Al$_3$CrO$_8$Zn$_2$ [R$\bar{3}$m] was studied in DFT-r2SCAN, where its lattice constant a equals 5.728 Å and its lattice constant c equals 14.25 Å.
Within DFT-r2SCAN, the (110) surface of Zr2NbIn [P4/mmm] (9.9 Å film) is found to have a work function of 4.32 eV.
Within r²SCAN+SOC, the AsBi$_2$Te (10$\bar{1}$0) surface [R$\bar{3}$m] (7.8 Å film) (remark: doubtful: it includes the strain energy of another functional's geometry) is found to have a surface energy of 0.31 J/m2.
Within PBEsol+D3(BJ), a neutral missing nitrogen atom (site 1 of 5) in As$_3$In$_8$N$_5$ [P3m1] (48-atom cell, from the pure elements) (remark: doubtful: it includes the strain energy of another functional's geometry) is found to have a formation energy of 0.29 eV.